crystal  space group  system  functional  result
CuBe2GaTe4  I-4  temperature: 600, bands: hse06, carriers: holes, doping: 19  AMSET without the carriers' screening of phonons (r2SCAN's bands fitted to HSE06's, with spin-orbit coupling)  AMSET-predicted Seebeck coefficient α at n_h = 10¹⁹ cm⁻³ and T = 600 K 346 μV K⁻¹; peak thermoelectric power factor (PF) for holes calculated with AMSET at 600 K 23.3 μW/(cm K²); maximum p-type power factor along the best axis at 600 K from AMSET 23.4 μW/(cm K²); best-to-worst-axis S²σ ratio at 600 K from AMSET, at the hole concentration that maximises the best-axis S²σ 1.0; p-type zT_max at 600 K for an assumed κ_lat 0.86
zinc blende beryllium polonide  -  temperature: 600, bands: hse06, carriers: holes, doping: 19  AMSET without the carriers' screening of phonons (r2SCAN's bands fitted to HSE06's, without spin-orbit coupling)  AMSET-predicted Seebeck coefficient α at n_h = 10¹⁹ cm⁻³ and T = 600 K 421 μV K⁻¹; peak thermoelectric power factor (PF) for holes calculated with AMSET at 600 K 49.8 μW/(cm K²); maximum p-type power factor along the best axis at 600 K from AMSET 49.8 μW/(cm K²); best-to-worst-axis S²σ ratio at 600 K from AMSET, at the hole concentration that maximises the best-axis S²σ 1.0; p-type zT_max at 600 K for an assumed κ_lat 1.39
HgZn2Te3  Imm2  temperature: 600, bands: hse06, carriers: holes, doping: 19  AMSET without the carriers' screening of phonons (r2SCAN's bands fitted to HSE06's, with spin-orbit coupling)  AMSET-predicted Seebeck coefficient α at n_h = 10¹⁹ cm⁻³ and T = 600 K 356 μV K⁻¹; peak thermoelectric power factor (PF) for holes calculated with AMSET at 600 K 12.0 μW/(cm K²); maximum p-type power factor along the best axis at 600 K from AMSET 13.8 μW/(cm K²); best-to-worst-axis S²σ ratio at 600 K from AMSET, at the hole concentration that maximises the best-axis S²σ 1.3; p-type zT_max at 600 K for an assumed κ_lat 0.48
indium monotelluride  P6_3/mmc  -  AMSET without the carriers' screening of phonons (r2SCAN's bands fitted to HSE06's, with spin-orbit coupling)  AMSET-predicted Seebeck coefficient α at n_h = 10¹⁹ cm⁻³ and T = 600 K 269 μV K⁻¹; 1/τ_POP (holes, pure crystal, 600 K) 70.8 per ps; Fröhlich scattering fraction for holes in the impurity-free crystal at 600 K 88 %